LAK on r2SCAN geometries gives an O atom (bonded to 3 Ga; 2.90 Å from the defect) at an O vacancy holding one H (charge +1; as H on metal; the missing O was bonded to 1 In, 1 Ga and 2 Zn; nearest metals Zn at 1.8 Å, In at 2.2 Å, Zn at 2.3 Å, Zn at 3.0 Å and Ga at 3.1 Å) in melt-quenched amorphous InGaZnO4 (quench rate 3 K/ps) (remark: such values missed their lab check; a learned potential made the glass) an electric quadrupole coupling constant C_Q of the O-17 nucleus of 4.79 MHz.